Simulation summary

We ran GGA-PBEsol on ordered Cs$_{0.75}$Rb$_{0.25}$Br$_{2}$ [No. 8] and found that its G$_{H}$ is 3.13 GPa, its polycrystalline Young's modulus (Hill) is 8.51 GPa, its max. Γ phonon freq. (computed cell) is 213.6 cm^-1, its mixing enthalpy with respect to C2/m CsBr$_{2}$ and C2/m RbBr$_{2}$ is 1.904 meV per atom, its polycrystalline Poisson's ratio ν (Hill average) is 0.360 and its longitudinal wave velocity of the polycrystalline aggregate is 1.998 km/s.
We ran LDA on HgAs$_{2}$ [No. 164] and found that its G$_{H}$ is 19.66 GPa, its polycrystalline Young's modulus (Hill) is 52.25 GPa, its C11 is 102.8 GPa, its C12 is 27.42 GPa, its C13 is 39.79 GPa and its C33 is 54.35 GPa.